Computed values

HSE06 predicts that As incorporated on the P sublattice (As(P)) in a sheet of NaAlP₂Se₆ (12.5% As substitution) has an electron affinity (EA) of 3.77 eV.
HSE12 predicts that a (112̄0) slab of rhombohedral Cs₄RbCuSb₂ (space group R3̄m) (t_film = 12.7 Å) has an electron affinity (EA) of 1.43 eV.
optB86b-vdW predicts that a (0 1 0) slab of monoclinic SnGeBi₂Se₅ (space group Cm) (t_film = 8.7 Å) has an electron affinity (EA) of 4.46 eV.
HSEsol predicts that a (112̄0) surface slab of SrGeF (thickness ≈ 8 Å, indices referred to the ordered cell, Pb substituted for the outermost Ge) has an electron affinity (EA) of 3.09 eV.
r2SCAN gives a (1 0 1) slab of tetragonal V₂MoO₆ (space group P4₂/mnm) (t_film = 8.1 Å) an electron affinity (EA) of 5.49 eV.
r2SCAN gives a (1 0 0) slab of orthorhombic HPN₂ (space group P2₁2₁2₁) (t_film = 9.3 Å) an electron affinity (EA) of 3.54 eV.
rMS-RPBEl predicts that a (101̄1) slab of trigonal SrMg₂P₂O₈ (space group P3̄) (t_film = 11.8 Å) has an electron affinity (EA) of 1.30 eV.
PBEsol gives a (112̄0) slab of trigonal CsKCd₂P₂ (space group P3̄m1) (t_film = 4.4 Å) an electron affinity (EA) of 1.23 eV.
r2SCAN+D3(BJ) predicts that a (1 1 0) slab of cubic NaCaP (space group F4̄3m) (t_film = 14.2 Å) has an electron affinity (EA) of 2.22 eV.
r2SCAN predicts that a (010) surface slab of Hg₃ZnS₄ (thickness ≈ 8 Å, indices referred to the ordered cell, Se substituted for the outermost S) has an electron affinity (EA) of 4.43 eV.
HISS gives a 2D slab of Pb₂CdO₂I₂ an electron affinity (EA) of 2.80 eV.
TASK gives a (1 0 0) slab of orthorhombic In₃Ga₂PSb₄ (space group Imm2) (t_film = 8.8 Å) an electron affinity (EA) of 3.52 eV.
r2SCAN+rVV10 predicts that a (1 0 0) slab of orthorhombic SrPb₂F₆ (space group Immm) (t_film = 8.3 Å) has an electron affinity (EA) of 1.34 eV.
HSE06 predicts that a (1 1 0) slab of tetragonal SrAuAs (space group I4₁md) (t_film = 7.7 Å) has an electron affinity (EA) of 3.31 eV.
HISS gives Br incorporated on the I sublattice (Br(I)) (site 1 of 2) in a sheet of zirconium diiodide (1 out of 24) an electron affinity (EA) of 3.69 eV.
HSE06 gives the (110) surface of NbReS2Te2 (space group Imm2) (5.1 Å film) (remark: doubtful) an electron affinity (EA) of 4.67 eV.